DFT results

## 2H-AlN, Zr–S defect pair (Zr$_\text{Al}$–S$_\text{N}$), charge -1, spin 1/2, about C1 symmetry, nucleus: Al with 3 N at 1.85 to 1.87 Å and 1 S at 2.18 Å, 3.77 Å from the atom with the most spin
DFT-HSE06 results
remark: the ground state is unsure
²⁷Al nuclear quadrupole coupling constant (NQCC): 7.75 MHz
nuclear quadrupole coupling asymmetry η: 0.39
Voronoi atomic spin population ρ: 0.013 electrons
site-projected net spin of s character (PAW sphere): 0.002 electrons
l = 1 component of the spin population in the atom's PAW sphere: 0.004 electrons
d-orbital spin population in the atom's PAW sphere: 0.001 electrons

## alpha-Al2O3 (R-3c), La on Al's site next to La on Al's site, charge +1, spin 1/2, about C1 symmetry, nucleus: Al with 6 O at 1.81 to 1.97 Å, 1.97 Å from the atom with the most spin
DFT-HSE06 results
remark: the sign means little, as η is near 1
²⁷Al nuclear quadrupole coupling constant (NQCC): -5.89 MHz
nuclear quadrupole coupling asymmetry η: 0.94

## baddeleyite (ZrO$_2$), Ta–Al defect pair (Ta$_\text{Zr}$–Al$_\text{Zr}$), charge +1, spin 1/2, about C1 symmetry, nucleus: Al with 6 O at 1.85 to 2.07 Å, part of the defect, 2.07 Å from the atom with the most spin
DFT-HSE06 results
remark: a lower, rearranged state exists; the sign means little, as η is near 1
²⁷Al nuclear quadrupole coupling constant (NQCC): -5.99 MHz
nuclear quadrupole coupling asymmetry η: 0.90